{"formula": "In4Pd2YLa", "sg": "Amm2", "case": "(0 1 0)-oriented surface, 9.1 Å slab", "xc": "HSE06", "work function [eV]": 3.86}
{"formula": "Al5Co2", "sg": "P63/mmc", "case": "substitutional Pt impurity at the Co site (Pt_Co) (12-fold site), 1 out of 8", "xc": "GGA-PBEsol", "density of states within about 0.4 eV of the Fermi level [states/eV per atom]": 0.275}
{"formula": "GaTi3C", "sg": "C2/m", "case": "(1 1 0)-oriented surface, 5.9 Å slab", "xc": "r²SCAN", "work function [eV]": 3.13}
{"formula": "Y8Ge5Te", "sg": "I-4", "case": "neutral interstitial Te (Te_i), 28-atom supercell, elemental reference states", "xc": "rev-vdW-DF2", "remark": "doubtful: it includes the strain energy of another functional's geometry", "defect formation energy [eV]": 0.76}
{"formula": "Cu5Au6Ni", "sg": "Immm", "xc": "HSE06", "density of states within about 0.4 eV of the Fermi level [states/eV per atom]": 0.268}
{"formula": "Zn2AuNi3", "sg": "P4/mmm", "xc": "AM05", "density of states within about 0.2 eV of the Fermi level [states/eV per atom]": 0.446}
{"formula": "CuLaO2", "sg": "P63/mmc", "case": "substitutional Lu impurity at the La site (Lu_La), 1 out of 8", "xc": "PBEsol+D3(BJ)", "remark": "doubtful: it includes the strain energy of another functional's geometry", "substitution energy [eV]": 0.08}
{"formula": "AlFeRuMn", "sg": "R3m", "case": "neutral Mn-on-Al antisite (Mn_Al), supercell of 32 atoms", "xc": "HSE06", "density of states within about 0.4 eV of the Fermi level [states/eV per atom]": 0.348, "spin polarisation near the Fermi level [%]": -16.71, "net spin moment of the cell [μB]": 22.81, "largest spin moment on one atom [μB]": 3.924}
{"formula": "Zn2Ba4PNAs2", "sg": "Pm", "xc": "GGA-PBEsol", "energy of formation [eV/atom]": -0.83}
{"formula": "In4Au3Sb2", "sg": "Immm", "xc": "GGA-PBEsol", "lowest optical phonon at the zone centre (negative if imaginary) [cm⁻¹]": 26.89}
{"formula": "Fe4VTi3", "sg": "P4/mmm", "case": "(1 1 0)-oriented surface, 6.1 Å slab", "xc": "GGA-PBEsol", "mean distance to the nearest neighbour [Å]": 2.419, "distance between the film's outermost nuclei [Å]": 4.274, "shortest distance between two atoms [Å]": 2.308}
{"formula": "Hf5N4", "sg": "R-3m", "xc": "HSE06", "density of states within about 0.4 eV of the Fermi level [states/eV per atom]": 0.352}